According to DFT-PBEsol, Hg4Mg3Se2Te5 (R3m) (remark: without LO-TO splitting) has a highest-frequency Γ mode without LO–TO splitting of 287 cm⁻¹.